compound  symmetry  theory  remark  most imaginary phonon frequency [cm-1]  highest phonon frequency [cm-1]  highest longitudinal phonon frequency at gamma [cm-1]
BiInV2O8  P-3m1  r2SCAN  has imaginary modes  -80  1008  1007
Hf(SeO₄)₂  P3̄m1, No. 164  r2SCAN+rVV10  has imaginary modes  -50  1064  1054
zirconyl sulfate  Pnma, No. 62  r2SCAN  has imaginary modes  -60  1277  1276
GaSnF₄  C2/m, No. 12  r2SCAN  has imaginary modes  -40  585  585